DFT results

Task: estimate the r2SCAN+rVV10 result for bis(tert-butylimido)bis(dimethylamido)molybdenum adsorbed on a full inhibitor layer of trimethoxy(propyl)silane (bound by Si(nPr)(OMe)3 → SiC5H13O2* + CH3O*; 1.7 per nm²), less one molecule per cell, on bare TiN(100) (1.78 nm² cell).
Answer: shortest distance from the molecule's N to the surface's Ti 1.92 Å, height of the precursor's Mo above the undisturbed layer's top heavy atom -2.0 Å and net Bader charge of the adsorbed molecule -1.13 e